Calculated properties

At the RPBE on r2SCAN geometries level, Ga substituting for Ru in amorphous Ru72B28 (mean of the per-site values) (remark: the same calculation in r2SCAN missed its lab check; a learned potential made the glass; some hops end in hardly any well; some hops differ from the host atom's; only 2 sites gave a value; sites were chosen for an easy hop of the host's atom) shows an activation energy of the vacancy hop relative to Ru's own (barrier difference less binding) of -0.80 eV.
According to r2SCAN, W substituting for Ru in amorphous Ru50Ti50 (mean of the per-site values) (remark: this method missed its lab check; a learned potential made the glass; sites were chosen for an easy hop of the host's atom) has an activation energy of the vacancy hop relative to Ru's own (barrier difference less binding) of 0.10 eV.